First-principles data

| Formula | System | Theory | Remark | Energy above the polar orthorhombic phase (Pca2_1) [meV per formula unit] |
|---|---|---|---|---|
| antipolar orthorhombic (Pbca) ZrO2 with Si on 3.12% of the cation sites and Ti on 3.12% of the cation sites | stress-free, one quasi-random Zr30SiTiO64 cell | LDA | not checked against measurements; the polar phase is strongly distorted | -4.5 |